We ran r2SCAN+rVV10 on the reaction B-N + H2S → B-SH + H-N of one molecule with one B-N bond in amorphous sp²-bonded BN (at one 1.51 Å bond picked as typical, with the attacked B bonded to 3 N, and the leaving N to 3 B at angles of 102° and 125° to the bond, in the product) (remark: the glass is a bond-switching model; other bonds change too) and found that its Bader charge of the attacked B is 2.12 e, its Bader charge of the leaving N is -1.95 e, its Bader charge of the molecule's S is -0.58 e and its Bader charge of the transferred H is 0.46 e.